Simulation summary

Q: What does RPBE//rev-vdW-DF2 give for the reaction ScBr3* + Al* → ScBr2* + AlBr* on Al/Sc-terminated Al3Sc(111)?
A: The activation barrier from the separately adsorbed reactants is 0.71 eV.

Q: What does r2SCAN with semicore states give for an In atom (bonded to 6 O at 2.00 to 2.57 Å) in amorphous In-Ga oxide (In:Ga = 1:5) (defect-free, quenched sample 2) (remark: such values missed their lab check, which had only other elements; a learned potential made the glass)?
A: The quadrupole coupling C_Q of ¹¹⁵In is -456 MHz.

Q: What does r2SCAN meta-GGA give for an H atom (neighbours Ga at 1.59 Å (which has 4 O); nearest O at 2.83 and 2.85 Å) at an O vacancy holding one H (charge 0; as H on metal; the missing O was bonded to 2 Ga and 1 Zn; nearest metals Ga at 1.8 Å, Ga at 2.0 Å, Zn at 2.3 Å, In at 3.4 Å and In at 3.9 Å) in a-InGaZnO4 (low density, 5.24 g/cc) (remark: not checked against measurements; a learned potential made the glass; it may ionize in a larger cell; this form is never the stable one in HSE06)?
A: The isotropic ¹H hyperfine coupling is 67.3 MHz, the principal ¹H hyperfine value (smallest in size) is 60.6 MHz, the principal ¹H hyperfine value (middle in size) is 62.2 MHz and the principal ¹H hyperfine value (largest in size) is 79.0 MHz.

Task: estimate the HSE06 ΔSCF on r2SCAN+rVV10 geometries result for an S atom (in a molecule with no bond to the surface; bonded to 2 C) of intact adsorbed thiophene on amorphous Al2O3 with 7.2 OH groups/nm² (adsorbate coverage of 0.90 per nm²) (remark: its lab check passed, but had no case like this; one small patch, and a learned potential made the glass; the surface is metastable, as it has a lower form; a bond of the surface opens).
Answer: core-level S 2p3/2 binding energy (from the vacuum level of the adsorbate-free surface, calibrated to one measured line) 169.17 eV

Q: What does r2SCAN+rVV10 give for a short-circuited CoSi2(111)/HfO2(111)/CoSi2(111) capacitor with a ferroelectric Pca2_1 film and Si-terminated electrodes (6 cation planes thick, fluorite-type CoSi2 strained to fit the film, abrupt single-domain model, polarization counted from cubic fluorite, at the interface that the polarization points away from) (remark: not checked against measurements; the electrode is strained by up to 5.3%)?
A: The distance from the film's outermost cations to the electrode's first plane is 2.63 Å, the buckling of the electrode's first plane is 0.44 Å, the Bader charge of the nearer half of the electrode is 2.83 e/nm², the mean Bader charge of the film's outermost O is -1.39 e and the greatest height of the film's O beyond its outermost cations is 1.17 Å.

Task: estimate the r2SCAN meta-GGA result for a free-standing [001] nanowire (d = 0.63 nm) of WSi2 [#139] (18 atoms per unit cell, composition W6Si12).
Answer: mean change in bond length on relaxing from the ideal cut -1.6 % and largest distance between nuclei across the wire 5.1 Å

Task: estimate the r2SCAN meta-GGA result for the coherent twin interface on the (111) plane in Cu [#225] (2% biaxial tensile strain in the plane) (remark: not checked against measurements).
Answer: fault energy 27.5 mJ/m²

Task: estimate the scalar-relativistic r2SCAN result for the copper–technetium neutral-atom pair in isolation (lowest electronic state found, interaction energy divided by the bare nuclear Coulomb repulsion) (remark: not checked against measurements; r2SCAN's free Tc atom has a configuration that isn't the lowest in CCSD(T)).
Answer: screening function (0.9 Å apart) 0.00969, screening function (1 Å apart) 0.00662, screening function (1.1 Å apart) 0.00452, screening function (1.2 Å apart) 0.00307, screening function (1.3 Å apart) 0.00208 and screening function (1.4 Å apart) 0.00139